First-principles data

| Compound | System | Method | Remark | Vertical level above valence band of SnO (charge +1 to 0) [eV] | Relaxation energy after the vertical transition (charge +1 to 0) [eV] | Vertical level above valence band of SnO (charge 0 to +1) [eV] | Relaxation energy after the vertical transition (charge 0 to +1) [eV] | Mass-weighted displacement ΔQ between the charge states (+1/0) [amu^½ Å] |
|---|---|---|---|---|---|---|---|---|
| O vacancy in the interfacial region between an amorphous Al2O3 film and the SnO(001) substrate | depth 7.6 Å in SnO from interface 2, 4 Sn nearest neighbours | HSE06+D3(BJ) | one site in one model; one charge is only metastable; this method missed its lab check | 0.37 | 0.44 | -0.44 | 0.38 | 4.9 |